Calculated properties

We ran DFT (r2SCAN) on Be on Hf's site in monoclinic HfO2 in P21/c (charge 0) (remark: such values missed their lab check; metastable, as the same atoms form a lower defect) and found that its initial-state shift in O 1s core-electron binding energy (ΔCEBE) from its perfect-crystal value, for a single atom 1.7 Å from the defect center is -0.07 eV, its initial-state O 1s BE shift vs. pristine bulk (one atom at 1.8 Å from the defect center, lower-valued of 2 distinct environments there) is -0.12 eV, its O 1s BE(defective) − BE(pristine), initial state only, single atom, higher-valued of 2 kinds of site at 1.8 Å from the defect centre is 0.06 eV, its initial-state shift in O 1s core-electron binding energy (ΔCEBE) from its perfect-crystal value, for a single atom 2.3 Å from the defect center is 1.50 eV, its initial-state shift in O 1s core-electron binding energy (ΔCEBE) from its perfect-crystal value, for a single atom 2.4 Å from the defect center is 2.02 eV and its initial-state O 1s BE shift vs. pristine bulk (one atom at 2.7 Å from the defect center, lower-valued of 2 distinct environments there) is -0.64 eV.
When a N–Sc defect pair (N_O–Sc_Hf) in ZrHfO4 in Pc, No. 7 (ferroelectric orthorhombic phase with alternating (001) planes of Hf and Zr, q = 0, at the O site neighboring 2 Hf at 2.04–2.13 Å and 1 Zr at 2.17 Å) is calculated with DFT (r2SCAN) (remark: such values missed their lab check), the initial-state shift in O 1s core-electron binding energy (ΔCEBE) from its perfect-crystal value, for a single atom 4.8 Å from the defect center is 0.15 eV.